Within RPBE//rev-vdW-DF2, the loss of one H atom from adsorbed CH3CH2I to the Ru(0001) surface, leaving CH3CHI* and H*, at a CH3 precoverage of 5.9 per nm² (periodic surface cell of 1.02 square nanometres) (remark: an adsorbed state may be short-lived; the barrier may be too high, as the path starts above the reactants' lowest state) is found to have a reverse activation barrier from the separately adsorbed products of 0.75 eV.

Within r2SCAN meta-GGA, an In atom (bonded to 6 O; 3.98 Å from the defect) at an O vacancy (charge +2; the missing O was bonded to 2 In, 1 Ga and 1 Zn; nearest metals Ga at 1.6 Å, Zn at 2.1 Å, In at 2.6 Å, In at 2.8 Å and Zn at 3.4 Å) in amorphous indium gallium zinc oxide with an atomic ratio of In:Ga:Zn = 2:1:2 (remark: not checked against measurements; a learned potential made the glass; without the cell's charged background, about 0.2 eV higher per unit of positive charge; with the core hole its sign may differ) is found to have an initial-state In 1s binding-energy shift (relative to its element's mean in the defect-free film) of -0.09 eV and an initial-state In 1s binding-energy shift (relative to the same atom without the defect) of 0.13 eV.